Formula & Symmetry & System & Functional & Remark & Result \\
\hline
ligand redistribution WBr5(g) + Al(C2H5)3(g) → W(C2H5)Br4(g) + Al(C2H5)2Br(g) & - & - & ωB97X-D3(BJ) & - & reaction entropy at 298 K and 1 bar -8.2 J/(mol K); zero-point contribution to the reaction enthalpy 5.1 kJ/mol \\
CuAl2 & I4/mcm & interstitial N next to a vacancy of Cu & LAK + defect scattering theory & not checked against measurements & residual resistivity in the dilute limit (averaged over directions) 13.3 μΩ cm per at.% \\
gas-phase formation of SiCl$_{3}$F and SiHF$_{3}$ from SiHCl$_{3}$ and SiF$_{4}$ via ligand exchange & - & - & CCSD(T)//ωB97X-D3(BJ) & not checked against measurements & reaction enthalpy at 298 K 6.8 kJ/mol \\
beta-Si$_{3}$N$_{4}$ & - & Ti–Si complex (Ti$_\text{Si}$–Si$_\text{N}$), charge +2, spin 3/2, on the N site with 3 Si at a mean 1.74 Å, about Cs symmetry, nucleus: Si with 4 N at 1.71 to 1.78 Å, 3.09 Å from the atom with the most spin, mean of 2 alike & r²SCAN on HSE06 geometries & the ground state is unsure; the isotropic part lacks core polarization & isotropic ²⁹Si hyperfine coupling a -6.29 MHz; axial ²⁹Si hyperfine coupling b (A∥ = a + 2b) -0.39 MHz \\
pristine molybdenum (110) substrate & - & surface Mo atom (bonded to 10 Mo, and to C and Al of the adsorbate; 0.2 Å above the adsorbate-free surface's top heavy atom) beside the adsorbed product of the step AlHMe2 → AlMe2* + H*, coverage 0.89 per nm² & r²SCAN+rVV10 & the product may have lower forms & shortest bond length Mo-Mo 2.75 Å; longest bond length Mo-Mo 3.21 Å; bond length Mo-C (to the adsorbate) 2.40 Å; bond length Mo-Al (to the adsorbate) 2.72 Å \\
a-GaZnO (Ga:Zn = 5:1) & - & O atom (neighbours Ga at 1.86 Å (which has 4 O), Ga at 1.91 Å (4 O), Ga at 2.06 Å (5 O); 1.6 Å from the defect) at an O vacancy (charge +2; the missing O was bonded to 2 Ga and 1 Zn; nearest metals Ga at 2.0 Å, Ga at 2.1 Å, Zn at 2.5 Å, Ga at 3.6 Å and Zn at 3.7 Å) & r²SCAN ΔSCF & not checked against measurements; a learned potential made the glass; without the cell's charged background, about 0.2 eV higher per unit of positive charge & core-level O 1s binding-energy shift (relative to its element's mean in the defect-free film) 0.74 eV \\
a-GaZnO (Ga:Zn = 1:5) & - & Zn atom (neighbours O at 1.93, 1.98, 2.01 and 2.09 Å; nearest metal Zn at 2.76 Å; 2.12 Å from the defect) at an O vacancy holding one H (charge 0; as H on metal; the missing O was bonded to 4 Zn; nearest metals Zn at 1.8 Å, Zn at 1.9 Å, Zn at 2.1 Å, Zn at 2.4 Å and Zn at 3.6 Å) & r2SCAN & a learned potential made the glass; this form is never the stable one in HSE06 & net s spin on the atom (in its PAW sphere) 0.003 electrons; net p spin on the atom (in its PAW sphere) 0.003 electrons; net d spin on the atom (in its PAW sphere) 0.002 electrons \\
HfO$_{2}$/SiO$_{2}$ on s-Si$_{0.75}$Ge$_{0.25}$(001) (pseudomorphic to Si) & - & added C atom (bonded to 1 H at 1.14 Å and 3 Si at 1.93 to 1.95 Å; 2.7 Å into the Si0.75Ge0.25 from the Si0.75Ge0.25/SiO2 interface at the channel's upper face) at C on Si's site with added H (charge -1; 3.0 Å into the Si0.75Ge0.25 from the Si0.75Ge0.25/SiO2 interface at the channel's upper face) in a stack & PBEsol ΔSCF on HSE06 geometries & atoms' shifts narrowly missed their lab check; one small model of the interface; the alloy is an ordered stand-in & core-level C 1s binding energy (from the valence band maximum of Si0.75Ge0.25, calibrated to one measured line) 283.47 eV \\
amorphous Ga$_{2}$O$_{3}$ network & - & one triplet O2 molecule, at one cell's lowest site, centred 2.37 Å from the nearest atom of the undisturbed glass, closest contact O to O 2.39 Å & PBE0-D3(BJ) on r²SCAN+rVV10 geometries & not checked against measurements; a learned potential made the glass; the search can miss sites where the gas takes an electron or reacts & solution energy (from the free gas, negative if bound) 0.83 eV \\
the gas-phase dissociative ionization e⁻ + Hdmae → NMe2⁺ (rearranged) + CH2CH2OH + 2 e⁻ & - & parent molecule: 2-dimethylaminoethanol & r²SCAN-D4//ωB97X-D3(BJ) & - & thermochemical threshold energy at 0 K 8.98 eV \\
rhombohedral LaAlO3 & R-3c & F on O's site next to Sr on La's site, charge 0, atom: F with 2 Al at 2.01 to 2.02 Å, 1 Sr at 2.54 Å and 3 La at 2.75 to 2.91 Å, part of the defect & r²SCAN ΔSCF & such values missed their lab check, which had only other elements & core-level F 1s binding-energy shift (relative to F on O's site at charge +1) -0.22 eV; initial-state part of the F 1s shift (relative to F on O's site at charge +1) -0.28 eV; final-state (screening) part of the F 1s shift (relative to F on O's site at charge +1) 0.06 eV \\
RuSi & Pm$\bar{3}$m & Sc diffusion by exchange with a vacancy, on Ru's site, paired with a vacancy of Ru & PBEsol on r²SCAN geometries & not checked against measurements; may not be converged with the cell's size & solute-vacancy binding energy (positive if they attract) 0.38 eV \\